First-principles data

As in fcc Cu: grain-boundary diffusion, Σ9 (221)[1-10] symmetric tilt | RPBE (remark: the same calculation in r2SCAN missed its lab check) | E_seg relative to the most stable bulk Cu site (negative = bound): -0.34 eV